NiSn in P6_3/mmc, No. 194, +1.5% uniaxial strain along [0001]
functional: PBEsol+DMFT
calculated band gap: 0.00 eV

Sr2ScAgO4 in P4/mmm, No. 123, on the lattice of Ba2ScAgO4
functional: DFT-PBEsol
calculated band gap: 2.02 eV

BeCdSn2As4 in I-4, No. 82
functional: DFT (LDA)
volume: 24.0 Å³ per atom

CaCuSb in P4/nmm, No. 129
functional: DFT (LDA)
density of states within about 0.4 eV of the Fermi level: 0.176 states/eV per atom

BaSrPb4Te6 in C2/m
functional: PET-OMat-S (machine-learned potential)
shear modulus (Hill average): 16.43 GPa
Young's modulus (Hill average): 42.55 GPa
highest zone-centre vibration of the computed cell: 134.5 cm⁻¹
energy of mixing from SrPb2Te3 and BaPb2Te3 in the Immm structure: -0.389 meV/atom
Poisson's ratio (Hill average): 0.294
longitudinal speed of sound in a polycrystal: 2.896 km/s

GeSn6C in P3m1, No. 156
functional: hybrid DFT (HSE06)
density of states within about 0.2 eV of the Fermi level: 0.221 states/eV per atom

Fe3Mo3Ge2 in R32
functional: DFT-PBEsol
volume: 13.1 Å³ per atom

Pd4Ge in P2/m, No. 10
functional: hybrid DFT (HSE06)
calculated band gap: 0.00 eV

HfTiCN in P-6m2, No. 187
functional: DFT-PBEsol
resistivity at 300 K: 31.6 μΩ cm

Ge6S2Se3Te in P2/m, No. 10
functional: DFT-PBEsol
energy of formation: -0.22 eV per atom

LiIrSe2 in R-3m, No. 166
functional: MACE-MPA-0 (machine-learned potential)
energy of formation: -0.55 eV per atom

PdPtGe in P4/nmm, No. 129
functional: DFT (LDA)
energy of formation: -0.46 eV per atom

MoSn2 in I4/mcm, No. 140
functional: HSEsol+SOC
density of states within about 0.2 eV of the Fermi level: 0.266 states/eV per atom

PbCd3S4 in Cm, No. 8, +2% biaxial strain in the (100) plane
functional: hybrid DFT (HSE06)
calculated band gap: 1.79 eV

Pb3In2O5Se in P4/mmm, No. 123
functional: DFT (r2SCAN)
mean electron mass: 0.20 electron masses

Hg3STe2 in Cc, No. 9
functional: B3PW91
volume: 32.4 Å³ per atom

Ca2AuGa3 in Cm, No. 8, -2.4% uniaxial strain along [001], other dimensions held
functional: DFT-PBEsol
density of states within about 0.2 eV of the Fermi level: 0.369 states/eV per atom
energy relative to the unstrained cell: 3.639 meV/atom
uniaxial stress, positive in tension: -2.554 GPa

LaNiCu2 in R3m, No. 160
functional: PBEsol+SOC
density of states within about 0.2 eV of the Fermi level: 0.575 states/eV per atom
mean Fermi velocity: 3.435 10⁵ m/s

NaNbOCl4 in C2
functional: BEEF-vdW
calculated band gap: 2.54 eV

Cs2KLa3Te3Se3 in P1
functional: r2SCAN+D3(BJ)-ATM
remark: doubtful
mean electron mass: 0.64 electron masses

ordered BaTe0.75Se0.25 in Pm-3m, No. 221
functional: DFT-PBEsol
volume: 40.3 Å³ per atom

Ca2AgAuO4 in C2/m, No. 12
functional: hybrid DFT (HSE06)
elastic Debye temperature: 353.6 K

tungsten(III) fluoride in C2/m, No. 12
functional: TASK
calculated band gap: 0.77 eV

ScAgGaSn in Pmmm, No. 47
functional: WC
density of states within about 0.2 eV of the Fermi level: 0.390 states/eV per atom
mean Fermi velocity: 7.068 10⁵ m/s

magnesium metasilicate in R32, No. 155
functional: DFT (LDA)
bulk modulus: 229 GPa
lab value: MgSiO3 (Ca-poor pyroxene): bulk modulus 108 GPa (adiabatic)

Y3TaS7 in Cmcm, No. 63
functional: MACE-MPA-0 (machine-learned potential)
energy of formation: -1.61 eV per atom

SrRuRhAs2 in I-4m2, No. 119
functional: vdW-DF2
energy of formation: -0.67 eV per atom

ordered Sc0.5Al0.5N in P4/nmm, No. 129, at 3 GPa
functional: hybrid DFT (HSE06)
volume: 9.8 Å³ per atom

ordered Mo0.5W1.5Ta in P2/m, No. 10
functional: r2SCAN+SOC
density of states within about 0.2 eV of the Fermi level: 0.440 states/eV per atom

Ca3PN3 in P4/mmm, No. 123
functional: HSEsol
lowest optical phonon at the zone centre (negative if imaginary): -621.8 cm⁻¹

AgZr4InC2 in P-6m2, No. 187
functional: DFT (LDA)
energy of formation: -0.64 eV per atom

Fe2CoGe in P4/mmm, No. 123, on the lattice of Fe2SiGe
functional: hybrid DFT (HSE06)
remark: doubtful
lowest optical phonon at the zone centre (negative if imaginary): 81.89 cm⁻¹